Computed values

tin zinc oxide SnZnO<sub>2</sub> (#99), at 0.5 GPa
functional: r2SCAN+D3(BJ)
unit-cell parameter a: 3.869 angstrom
c: 13.09 angstrom
density ρ: 5.494 g/cc
average distance from each atom to its closest neighbor: 2.093 angstrom
shortest Sn–X distance (X in the first shell): 2.211 angstrom
distance from Sn to its farthest first-shell neighbor: 2.244 angstrom